Compound & Symmetry & Case & Method & Remark & Result \\
\hline
orthorhombic Cr2SnTeO8 & Cmmm, no. 65 & - & r2SCAN+U and HSE06 & - & static dielectric constant ε_0 10.5 \\
tetragonal Mg2ZnWN4 & I-42m, no. 121 & - & DFT-r2SCAN & - & highest linear electro-optical (Pockels) coefficient 1.56 pm/V; maximum n³r 18.0 pm/V; largest electro-optic n³r normalised to the permittivity along the field 1.75 pm/V \\
SnV4O12 & C2 & - & DFT-HSE06 & - & optical dielectric constant 3.56; refraction index 1.89; optical birefringence 0.184; below-bandgap Fresnel reflectance 0.094; α_el 27.5 Å³ per formula unit \\
HgAsP & R3m & - & r2SCAN+rVV10 & - & one-dimensional r.m.s. amplitude of vibration of mercury atoms at 298 K 0.263 Å; one-dimensional r.m.s. amplitude of vibration of arsenic atoms at 298 K 0.131 Å; one-dimensional r.m.s. amplitude of vibration of phosphorus atoms at 298 K 0.132 Å \\
monoclinic SbO(PO4) & C2/c, no. 15 & n-type carriers & r2SCAN + SOC & - & S at carrier concentration 1e+18 cm⁻³ and T = 600 K -526 μV/K; S at carrier concentration 1e+19 cm⁻³ and T = 600 K -330 μV/K; S at carrier concentration 1e+20 cm⁻³ and T = 600 K -149 μV/K; S at carrier concentration 1e+21 cm⁻³ and T = 600 K -44 μV/K \\
wurtzite-stannite Cu2ZnSiSe4 & - & - & DFT-r2SCAN & signs depend on the cell's orientation & electronic contribution to the electro-optic coefficient r33 -2.52 pm/V; electronic contribution to the electro-optic coefficient r23 0.64 pm/V; electronic contribution to the electro-optic coefficient r42 0.63 pm/V; electronic contribution to the electro-optic coefficient r51 0.13 pm/V; electronic contribution to the electro-optic coefficient r13 0.14 pm/V \\
Mg8B5N10I & Imma & - & DFT-r2SCAN & - & one-dimensional r.m.s. amplitude of vibration of magnesium atoms at 298 K 0.092 Å; one-dimensional r.m.s. amplitude of vibration of boron atoms at 298 K 0.090 Å; one-dimensional r.m.s. amplitude of vibration of nitrogen atoms at 298 K 0.093 Å; one-dimensional r.m.s. amplitude of vibration of iodine atoms at 298 K 0.144 Å \\
3R-MoSe2 & - & - & r2SCAN+rVV10 & - & one-dimensional r.m.s. amplitude of vibration of molybdenum atoms at 0 K 0.032 Å; one-dimensional r.m.s. amplitude of vibration of selenium atoms at 0 K 0.037 Å \\